ωB97X-D3(BJ) predicts that the TS of the silylation NbI5(g) + SiHCl3(g) → Nb(SiCl3)I4(g) + HI(g) (via the spin-singlet route) has a r(Nb–I) for the bond being broken of 3.32 Å, a bond order (Mayer) of the Nb–I bond undergoing cleavage of 0.44, a r(H–Si) for the bond being broken of 1.92 Å, a bond order (Mayer) of the H–Si bond undergoing cleavage of 0.13, a length of the developing niobium–silicon bond of 2.69 Å and a Mayer bond order (MBO) of the Nb–Si bond being formed of 0.78.